Computed values

* Co6BSn2 in Fm-3m: r2SCAN ΔE_f 0.06 eV per atom
* ZnSnS₂ in Cm, 2D sheet, 1L: MS-PBEl (remark: doubtful: it includes the strain energy of another functional's geometry) ΔE_f -0.42 eV per atom